Calculated properties

crystal, symmetry, method, computed band-gap energy [eV]
PdGeS4, P2/m, HSE, 1.0